Computed values

We ran DFT-r2SCAN on a chlorine dopant on a fluorine site (site 1 of 2) in a sheet of PdTaF₆ (1 of 24 replaced) and found that its work function is 6.1 eV.
We ran DFT-r2SCAN on a bismuth dopant on a scandium site (site 2 of 2) in Sc₃Hf₂ZrN₆ [C2/m] (1 of 12 replaced) and found that its density of states within about 0.4 eV of the Fermi level is 0.234 states/eV per atom.